We ran DFT-LDA on ZnInGaTe4 (I-4) (remark: doubtful) and found that its electron effective mass m* is 0.38 mₑ.
When AlKO4Zn2 (I-42m) is calculated with RPA@r²SCAN, the formation energy per atom is -2.17 eV per atom.
When AuPd2V (P4/mmm) is calculated with SevenNet-0 (machine-learned potential), the bulk modulus is 177 GPa.
When SrPbSO6 (P312) (on the lattice of SrGeSO6) is calculated with hybrid DFT (HSE06), the computed minimum vertical band gap is 4.642 eV.
We ran r²SCAN+D4 on Sr2AlGa3S4Se4 (Pm) and found that its electron effective mass m* is 0.49 mₑ.
When Cd4SSeTe2 (R3m) ((0001) biaxial strain, ε = -0.5%) is calculated with hybrid DFT (HSE06), the (0001) out-of-plane strain is 0.399 %.
We ran r²SCAN+D3(BJ) on Hf4S5Se3 (P3m1) and found that its lowest zone-centre optic mode frequency (negative when imaginary) is 59.49 cm⁻¹.
We ran DD-RSH-CAM on calcium magnesium dioxide (Pmmn) ((001) biaxial strain, ε = +0.8%) and found that its computed band-gap energy is 7.47 eV.